{"compound": "RbKCr2Se2", "space_group": "P4mm", "method": "DFT (r2SCAN)", "magnetization M [μ_B/atom]": 0.00}
{"compound": "U2ONS2", "space_group": "P-4m2", "system": "compare: mixture", "method": "DFT (PBE)", "volume per atom (PBE) [Å^3/atom]": 15.95, "formation energy (DFT-PBE) [eV per atom]": -1.908, "highest PBE-calculated magnetic moment on any atom [μB]": 1.29}
{"compound": "LuPtAuIn", "space_group": "F-43m", "method": "DFT (PBE)", "bulk modulus K [GPa]": 111}
{"compound": "LaAuTe", "space_group": "Pnma", "method": "DFT (PBE)", "magnetization M [μ_B/atom]": 0.00}
{"compound": "Nb2Re", "space_group": "P-3m1", "system": "no spin", "method": "DFT (r2SCAN)", "D_calc [g/cm3]": 12.37, "E_coh [eV per atom]": 7.05, "Fermi-level density of states [per eV per atom]": 0.48}
{"compound": "antiperovskite Rb3AuO", "method": "r2SCAN+rVV10", "calculated direct gap E_g^dir [eV]": 0.28}
{"compound": "salesite Cu(IO3)(OH)", "method": "hybrid DFT (HSE06)", "calculated direct gap E_g^dir [eV]": 4.11}
{"compound": "RbAgHfTe3", "space_group": "Cmcm", "method": "r2SCAN+rVV10", "calculated bandgap energy [eV]": 0.06}